Formula & Space group & expt. & Theory & Computed band-gap energy [eV] \\
\hline
monoclinic Cs2BaSrSi2Te6 & C2 & - & r2SCAN meta-GGA & 2.28 \\
monoclinic B9C2N9 & Pm & - & HSE06 hybrid DFT & 2.70 \\
cubic hafnium ruthenium telluride HfRuTe & F-43m & - & DD-r2SCANH with spin-orbit coupling & 0.76 \\
triclinic LiY7Ni7TiF40 & P1 & - & r2SCAN+U & 3.01 \\
cubic Cu6SbAs & I213 & - & r2SCAN meta-GGA & 0.00 \\
Rb5NaAl3O3(BO3)3 & P1 & - & HSE06 hybrid DFT & 4.85 \\
triclinic lead platinum zirconium oxide Pb16PtZr16O47 & P1 & - & HSE06 hybrid DFT & 2.84 \\
orthorhombic aluminum oxide Al2O3 & Imma & Al2O3 (α (sapphire), R-3c): band gap = 8.8 eV & HSE06 hybrid DFT & 6.57 \\